Simulation summary

Task: estimate the transition-state theory on rev-vdW-DF2//r2SCAN+rVV10 (no better than guessing on published processes) result for the initial uptake of RuO4 with no inhibitor on clean Rh(111) vs. amorphous SiO2 with 4.1 OH/nm² (precursor at 10 Pa) (remark: this method missed its lab check on sticking probabilities; first steps on ideal surfaces, not a film's selectivity; one patch of a glass that a learned potential made; the limits are for a further step that takes 1 s or no time; the slab has a lower form; this approach missed its lab check on selectivity; uptake on Rh(111) may be too high).
Answer: lower estimate of log10 of the relative uptake rate, Rh(111) vs. SiO2, at T = 150 °C 12.2, lower estimate of log10 of the relative uptake rate, Rh(111) vs. SiO2, at T = 250 °C 10.7, lower estimate of log10 of the relative uptake rate, Rh(111) vs. SiO2, at T = 350 °C 9.6, log10(uptake rate on Rh(111) / uptake rate on SiO2) at 150 °C, upper limit 24.7, log10(uptake rate on Rh(111) / uptake rate on SiO2) at 250 °C, upper limit 23.1 and log10(uptake rate on Rh(111) / uptake rate on SiO2) at 350 °C, upper limit 21.9